First-principles data

We ran DFT (PBEsol) on AgCu₃Si₂S₂Se₄ (P1) and found that its alloy formation enthalpy from the Cmc21 parent compounds Cu₂SiSSe₂ and Ag₂SiSSe₂ is 6.629 meV atom⁻¹ and its directionally averaged hole effective mass (harmonic mean) is 0.685 m0.
When AgCuSiSSe₂ (P2₁) is calculated with r2SCAN0 (remark: doubtful: it includes the strain energy of another functional's geometry), the alloy formation enthalpy from the Cmc21 parent compounds Cu₂SiSSe₂ and Ag₂SiSSe₂ is 3.915 meV atom⁻¹.
We ran r2SCAN0 on Ag₃CuSi₂S₂Se₄ (P1) (remark: doubtful: it includes the strain energy of another functional's geometry) and found that its alloy formation enthalpy from the Cmc21 parent compounds Cu₂SiSSe₂ and Ag₂SiSSe₂ is 7.380 meV atom⁻¹.